Within r2SCAN, Mg at the Σ7 (111) twist grain boundary in fcc Cu (substituting on the most open Cu site, one solute atom per 1.16 nm²) (remark: this method missed its lab check) is found to have a dopant or impurity segregation energy, bulk Cu substitutional site as zero (negative if trapped) of -0.21 eV.